Calculated properties

According to SevenNet-0 (machine-learned potential), trigonal As2 Cs1 K2 Rb3 [P3m1, trigonal] (-1% axial strain in the [0001] direction) has a total energy per atom referenced to zero strain of 0.186 meV per atom and a uniaxial tensile stress (negative in compression) of -0.140 GPa.
At the SevenNet-0 (machine-learned potential) level, tetragonal As1 P1 Rh2 Ti2 [P-4m2, tetragonal] (remark: without LO-TO splitting) shows a highest phonon wavenumber at q = 0 (without LO–TO splitting) of 249 cm⁻¹.
At the PET-OMat-S+D3(BJ) (machine-learned potential) level, Al5As4Sb [I-4m2] (+1% uniaxial strain along [001]) shows a total energy per atom referenced to zero strain of 0.476 meV per atom and a uniaxial tensile stress (negative in compression) of 0.655 GPa.
According to DFT-HSE06, tetragonal Pt1 Ru1 Sc2 [P4/mmm, tetragonal] ((100) plane strained biaxially by +2%) has a total energy per atom referenced to zero strain of 13.38 meV per atom and an average in-plane stress (σ_xx + σ_yy)/2 (tensile > 0) of 6.250 GPa.
At the AM05 level, orthorhombic Cd1 O2 Rb2 [Ibam, orthorhombic] (remark: doubtful) shows a hole effective mass (harmonic mean over directions) of 2.596 m_e.
At the optB88-vdW level, TiCuAl [Imma] shows a density of states within about 0.2 eV of the Fermi energy of 0.819 states/eV per atom, an electron spin polarization in an energy window around E_F of -16.90 % and a maximum local spin moment of 0.810 μ_B.
According to TM, Ag2HgSiSTe3 [Cm] has a computed min. direct gap of 0.408 eV.
At the vdW-DF2 level, BaSrHf2O6 [R3] shows a volume per atom of 16.5 Å^3/atom.
At the DFT-HSE06 level, trigonal Ga1 In1 Y1 [P3m1, trigonal] (remark: doubtful: it relaxed to a cell whose proportions differ from the given one's by over 8%) shows a volume per atom of 23.3 Å^3/atom.
At the rVV10 level, rhombohedral Bi2 S3 Sb2 Te3 [R-3m, rhombohedral] (+4.5% [1-100]/[0001] shear strain) shows a total energy per atom referenced to zero strain of 4.843 meV per atom and a τ_shear of 1.165 GPa.
At the PET-MAD-S 1.6 (machine-learned potential) level, rhombohedral Cd5 S3 Se2 [R-3m, rhombohedral] shows a formation energy of -0.71 eV per atom.
According to PET-MAD-S 1.6 (machine-learned potential), Ag2Hg4B2Se3S5 [P1] has a B_0 of 62 GPa.